Computed values

- Fe2TiSi (Fm-3m, No. 225), germanium atom occupying a silicon lattice site, in the growth that favours it most: r²SCAN with HSE06 band edges formation energy with the Fermi level at midgap 0.39 eV